First-principles data

r²SCAN predicts that Er$_{9}$Fe$_{10}$Ge$_{10}$ [Immm, no. 71] has an electrons per atom (filled shells, Er 5d) of 2.2, a band centre from the Fermi level (filled shells, Er 5d) of -2.48 eV, an electrons per atom (filled shells, Fe 3d) of 6.7, a band centre from the Fermi level (filled shells, Fe 3d) of -2.70 eV, an electrons per atom (filled shells, Ge 4s) of 1.4 and a band centre from the Fermi level (filled shells, Ge 4s) of -9.03 eV.